r²SCAN gives LuBe₁₃ (space group Fm3̄c, cubic) a V_zz(Lu) of 0.00 ×10²¹ V/m².
r²SCAN+U predicts that K₄HgNp₃O₁₂ (space group Im3̄m, cubic) has a cell volume per atom of 15.6 Å³/atom.